First-principles data

NaBiH6 in R-3, -0.75% biaxial strain in the (0001) plane by DFT (PBE) → mass per unit volume 3.581 g cm⁻³, average distance from each atom to its closest neighbor 1.961 angstrom, min. Bi–1NN distance 1.914 angstrom, maximum first-shell bond length around bismuth 1.914 angstrom
zinc-blende boron antimonide by DFT (PBE) → mass per unit volume 6.000 g cm⁻³, average distance from each atom to its closest neighbor 2.284 angstrom, unit-cell parameter a 5.275 angstrom, avg. NN distance at the B site (4 neighbors) 2.284 angstrom
Ag2 H2 O1 Te1 in Pm, No. 6 by DFT (PBEsol) → mass per unit volume 5.963 g cm⁻³, average distance from each atom to its closest neighbor 1.618 angstrom, unit-cell parameter a 4.382 angstrom, b lattice parameter 4.606 angstrom, unit-cell edge length c 5.152 angstrom, conventional unit cell angle β 104.6 degrees
S1 Se1 W1 in P-6m2, No. 187, ordered P-6m2 structure with 35% unlike-atom pairs by PBE+D3(BJ) → mass per unit volume 8.780 g cm⁻³, average distance from each atom to its closest neighbor 2.462 angstrom, unit-cell parameter a 3.214 angstrom, unit-cell edge length c 24.93 angstrom
Br1 In4 S1 Se2 in Cm, No. 8 by DFT (PBE) → mass per unit volume 5.066 g cm⁻³, average distance from each atom to its closest neighbor 2.792 angstrom, unit-cell parameter a 11.57 angstrom, b lattice parameter 6.960 angstrom, unit-cell edge length c 8.263 angstrom, conventional unit cell angle β 134.1 degrees
MoPtMn2 in F-43m by DFT (PBEsol) → mass per unit volume 12.15 g cm⁻³, average distance from each atom to its closest neighbor 2.611 angstrom, unit-cell parameter a 6.029 angstrom, avg. NN distance at the Mo site (8 neighbors) 2.611 angstrom
Al3 N11 Si6 in P4bm, No. 100 by DFT (PBEsol) → mass per unit volume 3.083 g cm⁻³, average distance from each atom to its closest neighbor 1.756 angstrom, unit-cell parameter a 9.549 angstrom, unit-cell edge length c 4.766 angstrom, first-shell ⟨d⟩ at the Al site 2.225 angstrom
lanthanum ditelluride (LaTe2) in P63/mmc, No. 194 by r2SCAN+D3(BJ) → mass per unit volume 5.781 g cm⁻³, average distance from each atom to its closest neighbor 3.211 angstrom, unit-cell parameter a 4.855 angstrom, unit-cell edge length c 11.09 angstrom, shortest interatomic distance involving La 3.228 angstrom [observed: LaTe2 (Fe2As structure, P4/nmm): density 6.82 g/cm³]
Ge1 S3 Se1 Sn1 in P3m1, No. 156 by r2SCAN+D3(BJ) → mass per unit volume 4.600 g cm⁻³, average distance from each atom to its closest neighbor 2.521 angstrom, unit-cell parameter a 3.580 angstrom, unit-cell edge length c 11.92 angstrom, avg. NN distance at the Ge site (6 neighbors) 2.460 angstrom
rock-salt cadmium telluride in Fm-3m, No. 225 by DFT-LDA → mass per unit volume 7.575 g cm⁻³, average distance from each atom to its closest neighbor 2.974 angstrom, unit-cell parameter a 5.948 angstrom, avg. NN distance at the Cd site (6 neighbors) 2.974 angstrom [observed: CdTe (cubic, F-43m): density 5.86 g/cm³]
Fe2 Mn2 N1 in Cmmm, No. 65 by DFT (PBE) → mass per unit volume 7.321 g cm⁻³, average distance from each atom to its closest neighbor 1.904 angstrom, unit-cell parameter a 5.842 angstrom, b lattice parameter 6.442 angstrom, unit-cell edge length c 2.839 angstrom, first-shell ⟨d⟩ at the Fe site 1.852 angstrom
aluminum (Al) in I-43d, No. 220 by r2SCAN meta-GGA → mass per unit volume 2.614 g cm⁻³, average distance from each atom to its closest neighbor 2.761 angstrom, unit-cell parameter a 5.903 angstrom, avg. NN distance at the Al site (8 neighbors) 2.761 angstrom [observed: Al (fcc, Fm-3m): density 2.7 g/cm³]
Pb2 Se1 Te1 in Cm, No. 8 by DFT (PBEsol) → mass per unit volume 8.361 g cm⁻³, average distance from each atom to its closest neighbor 3.099 angstrom, unit-cell parameter a 23.03 angstrom, b lattice parameter 4.436 angstrom, unit-cell edge length c 7.682 angstrom, conventional unit cell angle β 109.5 degrees
Cd2 Se1 Te1 in P4/mmm, No. 123 by DFT (PBEsol) → mass per unit volume 7.211 g cm⁻³, average distance from each atom to its closest neighbor 2.911 angstrom, unit-cell parameter a 4.117 angstrom, unit-cell edge length c 5.860 angstrom, avg. NN distance at the Cd site (6 neighbors) 2.918 angstrom
CsCl-type AlPd, +0.8% uniaxial deformation along [110] by DFT (PBEsol) → mass per unit volume 7.846 g cm⁻³, average distance from each atom to its closest neighbor 2.631 angstrom, min. Pd–1NN distance 2.631 angstrom, maximum first-shell bond length around palladium 2.644 angstrom, mean transverse normal strain -0.280 % [observed: unstrained AlPd (cubic, Pm-3m): density 7.812 g/cm³ (phase stable above 1128 K, X-ray)]
TeMoO6 in I4/m by DFT (PBEsol) → mass per unit volume 5.074 g cm⁻³, average distance from each atom to its closest neighbor 1.889 angstrom, unit-cell parameter a 5.254 angstrom, unit-cell edge length c 7.576 angstrom, avg. NN distance at the Te site (5 neighbors) 1.907 angstrom